Task: estimate the r2SCAN result for Fe2 Si1 (P-62m).
Answer: logarithmic volume derivative of the magnetic moment 0.55 and inverse volume compressibility 190 GPa

Q: What does r2SCAN give for Co9 Si4 Tb1 (I4/mcm) (remark: 4f moments left out)?
A: The logarithmic volume derivative of the magnetic moment is 0.86 and the inverse volume compressibility is 200 GPa.

Task: estimate the r2SCAN result for Rh1 Sn1 Sr4 (C2/c).
Answer: logarithmic volume derivative of the magnetic moment -0.99 and inverse volume compressibility 21.8 GPa

Q: What does r2SCAN give for Fe5Ni2Ir (I4/mmm)?
A: The logarithmic volume derivative of the magnetic moment is 0.57 and the inverse volume compressibility is 191 GPa.

Task: estimate the r2SCAN result for Al5 Mn1 (P-62m).
Answer: logarithmic volume derivative of the magnetic moment 2.21 and inverse volume compressibility 80.6 GPa

Q: What does r2SCAN give for Ni8Ru (I4/mmm)?
A: The logarithmic volume derivative of the magnetic moment is 1.11 and the inverse volume compressibility is 217 GPa.

Task: estimate the r2SCAN result for Bi2 C1 Sc4 (I4/mmm).
Answer: logarithmic volume derivative of the magnetic moment 0.19 and inverse volume compressibility 74.1 GPa

Q: What does r2SCAN give for Cr30 P19 Zr2 (P-6)?
A: The logarithmic volume derivative of the magnetic moment is 2.33 and the inverse volume compressibility is 109 GPa.

Q: What does r2SCAN give for CrFeRh2 (Pmmm)?
A: The logarithmic volume derivative of the magnetic moment is 0.90 and the inverse volume compressibility is 202 GPa.

Q: What does r2SCAN give for Ti8CoCu3 (P4/mmm)?
A: The logarithmic volume derivative of the magnetic moment is 2.37 and the inverse volume compressibility is 136 GPa.

Task: estimate the r2SCAN result for Hf1 Mn1 Rh2 (P4/mmm).
Answer: logarithmic volume derivative of the magnetic moment 0.37 and inverse volume compressibility 188 GPa

Task: estimate the r2SCAN result for Al8 Cr4 Dy1 (I4/mmm) (remark: 4f moments left out).
Answer: logarithmic volume derivative of the magnetic moment 1.00 and inverse volume compressibility 97.4 GPa

Task: estimate the r2SCAN result for Cu2 In1 Zr2 (Cmmm).
Answer: logarithmic volume derivative of the magnetic moment 1.17 and inverse volume compressibility 110 GPa

Task: estimate the r2SCAN result for Cr2 Ir4 Rh3 (C2/m).
Answer: logarithmic volume derivative of the magnetic moment 1.80 and inverse volume compressibility 279 GPa

Task: estimate the r2SCAN result for Co2 Ge4 Y3 (C2/m).
Answer: logarithmic volume derivative of the magnetic moment 1.92 and inverse volume compressibility 96.9 GPa

Q: What does r2SCAN give for Fe8 Hf1 Nb3 (P3m1)?
A: The logarithmic volume derivative of the magnetic moment is 1.23 and the inverse volume compressibility is 166 GPa.